DFT results

When S substituting for N (site 2 of 2) in orthorhombic ZnSiN2 (Pna21) (1 in 16) is calculated with DFT-LDA, the calculated largest eigenvalue gap in the neighborhood of the Fermi level is 2.969 eV and the calculated energy of the lowest unoccupied state relative to the highest occupied state is 0.000 eV.
When tetragonal Fe₂CsP₂ (I4/mmm, #139) is calculated with AM05, the density of states N(E) averaged over approximately E_F ± 0.4 eV is 0.885 states/eV per atom.
When Va_Zr[0] in monoclinic VZrO₄ (P2/c, #13) (supercell size: 24 atoms, reference: pure elements) is calculated with r²SCAN+rVV10 (remark: doubtful: it includes the strain energy of another functional's geometry), the formation enthalpy is 9.19 eV.
When V_Tl[0] in trigonal GaTl₂LiF₆ (P-3m1, #164) (supercell size: 30 atoms, reference: pure elements) is calculated with GGA-PBEsol, the formation enthalpy is 3.09 eV.
We ran r²SCAN on Co_Fe (next to 4 Fe and 8 Pt) in monoclinic Pt₅Fe₃ (C2/c, #15) (1-in-12 replacement) and found that its density of states N(E) averaged over approximately E_F ± 0.4 eV is 0.581 states/eV per atom, its spin polarisation of the electronic states near the Fermi level is -47.06 %, its total spin moment per cell is 45.68 Bohr magnetons and its maximum local spin moment is 3.420 Bohr magnetons.
When V_Sb[0] (4-fold site) in tetragonal LaMgSb₂ (P4/nmm, #129) (32-atom host supercell) is calculated with r²SCAN, the density of states N(E) averaged over approximately E_F ± 0.4 eV is 0.433 states/eV per atom.
We ran vdW-DF3-opt2 on orthorhombic Pd₂CuBaO₄ (Ama2, #40) and found that its density of states N(E) averaged over approximately E_F ± 0.4 eV is 0.472 states/eV per atom.
When cubic MnSrBa₂O₆ (Fm-3m, #225) is calculated with PBEsol+DMFT, the long-time d-shell moment in the paramagnet (maximum over sites) is 1.111 Bohr magnetons, the largest equal-time local magnetic moment of any d shell is 2.069 Bohr magnetons and the effective mass enhancement is 1.781.
When Mn_Co (site 3 of 3) in orthorhombic Al₆CuCo₅ (Cmmm, #65) (20% Mn-doped) is calculated with BEEF-vdW, the density of states N(E) averaged over approximately E_F ± 0.4 eV is 0.540 states/eV per atom, the spin polarisation of the electronic states near the Fermi level is 5.89 %, the total spin moment per cell is 0.431 Bohr magnetons and the maximum local spin moment is 0.289 Bohr magnetons.
We ran r²SCAN on the hexagonal GaPt₂Mg₄Si(11-20) surface (P-6m2, #187) (film thickness 10.8 Å) and found that its mean nearest-neighbour (NN) spacing is 2.607 Å, its geometric slab thickness excluding atomic radii is 9.030 Å and its separation of the closest pair of atoms is 2.329 Å.
We ran rSCAN on the trigonal Cd₆S₂Se₃Te(10-10) surface (P31m, #157) (film thickness 19.3 Å) and found that its calculated E_gap is 1.57 eV.
When monoclinic AgSi₂As₃ (Cc, #9) is calculated with B3LYP, the cell volume per atom is 23.4 Å³/atom.
We ran HSE on CsRbAg2Br6 (I-4m2) and found that its calculated E_gap is 0.00 eV.
When hexagonal ordered In₁.₅Al₀.₅O₃ (P-6m2, #187) is calculated with r²SCAN+D3(BJ)-ATM, the calculated largest eigenvalue gap in the neighborhood of the Fermi level is 1.804 eV and the calculated energy of the lowest unoccupied state relative to the highest occupied state is 1.804 eV.
When rhombohedral ordered PbS₀.₂Te₀.₈ (R-3m, #166) is calculated with GGA-PBEsol (remark: without LO-TO splitting), the highest phonon wavenumber at q = 0 (without LO–TO splitting) is 181 cm⁻¹.
We ran GGA-PBEsol on Sb substituting for P in ZnFePO5 (P-1) (1 in 4) and found that its lattice parameter a is 5.536 Å, its lattice parameter b is 5.537 Å, its unit-cell edge length c is 6.971 Å, its doped-site bond distance d_avg, averaged over the 4 nearest neighbours is 1.896 Å and its volume change per atom is 3.473 %.